DFT results

Compound; Space group; System; Theory; Result; measured
Fe4ZrGe2; Pnnm, orthorhombic; -; r²SCAN; "average Bader charge of Zr 1.60 e; average Bader charge of Fe 0.04 e; average Bader charge of Ge -0.88 e"; -
BaSr2UO6; Pc; -; r²SCAN; atomic volume 16.8 Å³ per atom; -
Nb4CN; C2/m; -; r²SCAN; "average Bader charge of Nb 0.91 e; average Bader charge of C -1.87 e; average Bader charge of N -1.75 e"; -
FrAlF4·2H2O; C2/c, monoclinic; -; r2SCAN+SOC; "magnitude of the valence-band spin splitting 0.00 meV; linear spin-splitting coefficient for holes 0.00 eV Å; conduction-band spin splitting Δc 0.00 meV; linear spin-splitting coefficient of the conduction band 0.00 eV Å"; -
SnGa2Ag; C2/c, monoclinic; -; r²SCAN; "hyperbolic bandwidth 0.00 eV; average interband contribution to Im(ε) in the 800–2500 nm range 76"; -
AgAcTeSe; R-3m, rhombohedral; -; r2SCAN+SOC; "magnitude of the valence-band spin splitting 0.00 meV; linear spin-splitting coefficient for holes 0.00 eV Å; conduction-band spin splitting Δc 0.00 meV; linear spin-splitting coefficient of the conduction band 0.00 eV Å"; -
MgS; R3m; -; r²SCAN; "linear pressure coefficient of Eg 85.9 meV/GPa; theoretical hydrostatic deformation potential of the gap (dE_g/dlnV) -5.14 eV; theoretical slope of the minimum direct gap vs. ln(V/V0) -5.14 eV; hydrostatic bulk modulus 59.8 GPa"; MgS (Fm-3m): bulk modulus = 78.9 GPa
BiPtCa4; C2/c, monoclinic; -; r²SCAN; average interband contribution to Im(ε) in the 800–2500 nm range 21; -
ZrIrPdZn; F-43m; 193Ir Mössbauer spectrum; r²SCAN; "Ir Mössbauer isomer shift with respect to iridium metal 1.01 mm/s; iridium quadrupole splitting Δ 0.00 mm/s"; -
RhCa3Ba; P1, triclinic; -; r²SCAN; "number of 5p electrons per barium atom in filled states 6.0; barycentre of the filled part of the Ba 5p band referenced to the Fermi energy -14.33 eV; number of 4d electrons per rhodium atom in filled states 9.1; barycentre of the filled part of the Rh 4d band referenced to the Fermi energy -1.91 eV"; -
ScRuGa2; Fm-3m; -; r²SCAN; formation enthalpy -0.56 eV atom⁻¹; -
ZnWZr2; P4/mmm, tetragonal; -; r²SCAN; "intraband plasma frequency 4.75 eV; rms Fermi velocity ⟨v_F²⟩^(1/2) 4.39 ×10⁵ m/s; ρλ 10.1 ×10⁻¹⁶ Ω m²; ωp,min 3.85 eV; Drude plasma energy (maximum over directions) 5.14 eV; best-axis ρλ 8.62 ×10⁻¹⁶ Ω m²"; -
La2PH3; P-3m1, trigonal; -; r²SCAN; "number of 5d electrons per lanthanum atom in filled states 1.9; number of 4f electrons per lanthanum atom in filled states 0.2; occupied La 4f band center relative to the valence band maximum -1.21 eV; number of 3p electrons per phosphorus atom in filled states 3.9; occupied P 3p band center relative to the valence band maximum -0.90 eV; number of 1s electrons per hydrogen atom in filled states 1.2"; -
RuMg2CaH8; P-3m1, trigonal; -; r2SCAN shifted to the HSE06 gap; "direct absorption onset at α = 1 μm⁻¹ 4.83 eV; theoretical absorption threshold measured from the band-gap energy 1.16 eV; direct absorption onset at α = 10 μm⁻¹ 5.07 eV; coefficient of direct absorption for 589 nm light 0.00 per μm; ideal solar cell efficiency η (thickness L = 0.5 μm, direct absorption) 0.0 %"; -
AuBaLiS2; P2/c, monoclinic; -; r2SCAN+rVV10; "theoretical minimum vertical gap between the valence and conduction bands 2.52 eV; theoretical Eg (with SOC) 1.91 eV"; -
Sr3Zn3In; Cmcm; -; r²SCAN; "unscreened free-electron (Drude) plasma energy 2.76 eV; smallest eigenvalue of the unscreened plasma frequency tensor 1.83 eV; lowest plasmon frequency 10.31 eV; quasi-static Q_LSPR (−ε1/ε2) at 633 nm 0.77; solar energy absorption of an opaque layer 36 %; T_vis of a 10 nm film 36 %"; -
FeLiKCl4; P2_1, monoclinic; -; r2SCAN+U+rVV10; formation enthalpy -1.72 eV atom⁻¹; -
CuRb3F5; P4/mbm, tetragonal; -; r2SCAN+U; atomic volume 19.0 Å³ per atom; -
ε-gallium(II) telluride; P-6m2, hexagonal; -; r2SCAN+rVV10; theoretical energy gap 0.69 eV; GaTe (layered, C2/m): band gap = 1.66 eV (300 K)
AlNiTi2; P4/mmm, tetragonal; -; r²SCAN; "NN Ti–Ni separation 2.62 Å; nearest-neighbour Al–Al distance 2.76 Å"; -
MnK4Br6; R-3c, rhombohedral; -; r2SCAN+U+rVV10; "largest local spin moment inside an integration sphere 4.58 μ_B; average spin splitting within 1 eV below the valence band maximum 0.006 eV; mean spin-splitting energy over the first 1 eV of the unoccupied bands 0.004 eV; energy of the lowest competing magnetic order relative to the lowest altermagnetic order -0.1 meV per magnetic atom"; -
Pd3Sc2Si; P6_3/mmc, hexagonal; -; r²SCAN; "ε2 at 3 eV excluding the intraband (Drude) term 12; ε2 at 5 eV excluding the intraband (Drude) term 6.2"; -
Ga4Pd7La3; C2/m, monoclinic; -; r²SCAN; formation enthalpy -0.86 eV atom⁻¹; -
TaCo3In2; P4/mmm; -; r²SCAN; abs(m_spin) on Co (SOC) 1.14 μ_B; -